With harmonic transition-state theory on r2SCAN+rVV10//rev-vdW-DF2, we obtain for the reaction Ru(acac)2(CO)2* → Ru(acac)2(CO)* + CO* on Al-terminated RuAl(100) precovered with 14.9 Al per nm² (1.61 nm² cell, acac: acetylacetonate) (remark: the same calculation in rev-vdW-DF2 missed its lab check on clean surfaces' barriers; the layer is metastable; may be too fast, as any rise to the separated fragments isn't counted) a log10 of the reaction probability per gas-surface collision at 300 °C of -1.5.

Calculations on an O atom (neighbours Ga at 1.83 Å (which has 4 O), Ga at 1.90 Å (5 O), Zn at 2.20 Å (5 O)) in amorphous 1:4:1 indium-gallium-zinc oxide (defect-free quenched model 4 in its rearranged, lower-energy state, convolved with a 1 eV broadening function, energy axis calibrated on the observed ZnO peak) with r2SCAN with a full core hole (remark: such values missed their lab check; a learned potential made the glass) yield a photon energy at which the O K-edge absorption cross section first reaches 0.25 Mb of 532.22 eV, a spectral centroid Ec of the oxygen K-edge absorption in the range 528 to 548 eV of 538.47 eV, an O K-edge XANES peak energy (peak 1 of 3) of 534.9 eV, an O K-edge XAS peak position (peak 2 of 3) of 539.8 eV and an energy of the 3rd of 3 peaks in the O K-edge XAS spectrum of 541.5 eV.